- orthorhombic C<sub>2</sub>V<sub>3</sub> [Fddd]: r²SCAN formation enthalpy -0.59 eV/atom
- orthorhombic AlLa<sub>2</sub>Se<sub>5</sub> [Pmc2<sub>1</sub>]: r2SCAN+rVV10 formation enthalpy -1.76 eV/atom